Simulation summary

Calculations on the etch step (*Ge)(*Si)Si(OH)2 + H2O(g) → (*Si)Si(OH)3 + *GeH (H2O breaking the Si-Ge back bond; once the site has reacted with 1 H2O) on Si0.5Ge0.5(100)-(2×1), with one H on each dimer atom (at the Si that starts bonded to O at 1.64, O at 1.65, Si at 2.36 and Ge at 2.40 Å, whose 2.40 Å bond breaks, 1.22 nm² cell) with HSE06-D3(BJ)//r²SCAN+rVV10 (remark: r2SCAN+rVV10 missed its lab check on barriers; one random arrangement of the alloy) yield an activation energy from the adsorbed state of 1.15 eV, a transition state energy E_TS referenced to the free reactants of 0.69 eV and an E_a,rev of 1.22 eV.
Calculations on the reaction SiCl4 → SiCl3* + Cl* (opening one of the surface's Si-O bonds) on dried amorphous SiO2, with strained, exposed Si and 1.4 free OH per nm² (1.45 nm² cell) with r²SCAN+rVV10 (remark: this method missed its lab check on barriers; one patch of a glass that a learned potential made; the slab has a lower form) yield an activation barrier from the adsorbed state of 0.65 eV and a ΔE_TS (vs. separated reactants) of 0.09 eV.
With RPBE//r²SCAN+rVV10, we obtain for the reaction Mo(C6H6)2 → Mo(C6H6)* + C6H6* on clean W(110) (supercell area of 1.13 nm²) (remark: r2SCAN+rVV10 missed its lab check on barriers; a higher saddle may lie on the way; crowded by its periodic images; the adsorbed molecule has a nearly broken bond) an activation barrier from the adsorbed state of 1.17 eV.
With ωB97M-V//r²SCAN+rVV10, we obtain for the reaction O-H* + Hf(MeCp)2Me(OMe) → O-Hf(MeCp)2Me* + MeOH (Hf(MeCp)2Me(OMe) = methoxo(methyl)bis(methylcyclopentadienyl)hafnium) on OH-terminated amorphous HfO2 (6.7 OH nm⁻²) (supercell area of 1.19 nm²) (remark: r2SCAN+rVV10 missed its lab check on barriers; a lower path may exist; one patch of a glass that a learned potential made) an activation barrier from the adsorbed state of 0.92 eV and a ΔE_TS (vs. separated reactants) of -0.75 eV.
With rev-vdW-DF2//r²SCAN+rVV10, we obtain for the reaction MoCl5 → MoCl4* + Cl* at a full inhibitor layer of 3-hexyne (bound by hexyne → C6H9* + ½ H2; 3.2 per nm²), less one molecule per cell, on bare Ru(0001) (1.57 nm² cell) (remark: not checked against measurements; an unconfirmed saddle; its electronic state is in doubt) an activation barrier from the adsorbed state of 0.49 eV.
With HSE06-D3(BJ)//r²SCAN+rVV10 with a CCSD(T) cluster correction, we obtain for the etch step (*N)2(*NH)Si(OCH3) + H2O(g) → (*N)2Si(OCH3)(OH)···*NH2 (H2O adding across the Si-N back bond (to *NH)) on NH2/NH-terminated β-Si3N4(0001) (6.0 NH2/nm², 6.0 NH/nm²) (in-plane cell area of 1.50 nm²) (remark: r2SCAN+rVV10 missed its lab check on barriers) an activation energy from the adsorbed state of 2.12 eV, a transition state energy E_TS referenced to the free reactants of 1.67 eV and an E_a,rev of 0.75 eV.
Calculations on the etch step (*NH)2(*O)SiF + H2O(g) → (*NH)(*O)SiF(OH) + *NH2 (H2O breaking the Si-N back bond) on amorphous Si2N2O with 1.7 NH2, 3.4 OH and 3.4 NH per nm² (at the Si that starts bonded to F at 1.59, O at 1.64, N at 1.69 and N at 1.71 Å, whose 1.71 Å bond breaks, 1.18 nm² cell) with rev-vdW-DF2//r²SCAN+rVV10 (remark: r2SCAN+rVV10 missed its lab check on barriers; its edge-sharing tetrahedra may be unusually reactive; one patch of a glass that a learned potential made; one site of one small amorphous model; the surface is metastable, as it has a lower form) yield an activation energy from the adsorbed state of 1.28 eV, a transition state energy E_TS referenced to the free reactants of 0.79 eV and an E_a,rev of 1.69 eV.
With HSE06-D3(BJ)//r²SCAN+rVV10 with a CCSD(T) cluster correction, we obtain for the etch step (*Si)3Si• + CH3F(g) → (*Si)3SiF + CH3(g) (the dangling bond taking F from CH3F) on hydrogen-terminated silicon (111) with one Si-H bond per top-layer atom (in-plane cell area of 1.15 nm²) (remark: this method missed its lab check on barriers; semilocal DFT tends to lower or remove radicals' barriers) an activation energy from the adsorbed state of 1.11 eV, a transition state energy E_TS referenced to the free reactants of 0.97 eV, a reverse barrier height measured from the adsorbed product state of 2.07 eV and an overall activation barrier including desorption (largest uphill energy difference from any state to a later one) of 1.11 eV.